Simulation summary

## rhombohedral Rb₄CdP₂ in R-3m
DFT (PBEsol) results
average electron effective mass: 0.26 m_0

## CdBeHg2Te4 in I-42m
hybrid DFT (HSE06) results
average electron effective mass: 0.08 m_0

## BaAgCuS2 in Cmme
r2SCAN+SOC results
remark: doubtful
average electron effective mass: 0.52 m_0

## monoclinic RaSb₂O₆ in C2/m
DFT (r2SCAN) results
average electron effective mass: 0.39 m_0

## orthorhombic ordered Cs₁.₅Rb₀.₅PdH₂ in Amm2
N12 results
average electron effective mass: 0.39 m_0

## trigonal BaZnO₂ in P3₁21
DFT (PBEsol) results
average electron effective mass: 0.37 m_0

## tetragonal K₂MgSnTe₄ in I-42m
DFT (PBEsol) results
average electron effective mass: 0.32 m_0

## orthorhombic ordered Hf₀.₅Zr₁.₅N₂O in Amm2
DFT (PBEsol) results
remark: doubtful: it relaxed to a cell whose proportions differ from the given one's by over 8%
average electron effective mass: 0.32 m_0

## orthorhombic ordered Sc₀.₂In₀.₆Ga₀.₂N in Imm2
DFT (PBEsol) results
average electron effective mass: 0.10 m_0

## monoclinic Pb₆Se₂SBr₆ in C2/m
DFT (LDA) results
average electron effective mass: 0.26 m_0

## orthorhombic KNaPdS₂ in Cmc2₁
r2SCAN-L results
average electron effective mass: 0.79 m_0

## orthorhombic SrLaAuSTe₂ in Cmcm
DFT (r2SCAN) results
remark: doubtful: two programs disagree under PBEsol
average electron effective mass: 0.43 m_0

## trigonal ordered Cs₁.₅Rb₀.₅NaAs in P3m1
DFT (PBEsol) results
average electron effective mass: 0.13 m_0

## MgSnSi2O6 in R3
DFT (LDA) results
remark: doubtful
average electron effective mass: 1.53 m_0

## monoclinic SrPb₂I₂Br₄ in Pm
hybrid DFT (HSE06) results
average electron effective mass: 0.48 m_0

## Mg2CdHf3N6 in P31m
hybrid DFT (HSE06) results
average electron effective mass: 0.73 m_0

## ZrTi2Sn2S10 in C2/m
HSE06+D3(BJ) results
average electron effective mass: 0.55 m_0

## AcZnPO in P4/nmm
DFT (r2SCAN) results
average electron effective mass: 0.25 m_0

## tetragonal NaMg₂AlS₄ in I-42m
hybrid DFT (HSE06) results
average electron effective mass: 0.28 m_0

## monoclinic Al₂Ge₂O₇ in P2₁/c
DFT (LDA) results
average electron effective mass: 0.38 m_0

## monoclinic DyNbO₄
hybrid DFT (HSE06) results
remark: doubtful
average electron effective mass: 1.42 m_0

## monoclinic ordered In₀.₃₇₅Ga₀.₆₂₅Se₀.₅S₀.₅ in Pm
PBEsol+D3 results
average electron effective mass: 0.15 m_0

## InZrF5 in Cm
DFT (r2SCAN) results
remark: doubtful
average electron effective mass: 2.73 m_0

## Hf3SnS8 in P2/m
r2SCAN+D3(BJ) results
average electron effective mass: 0.44 m_0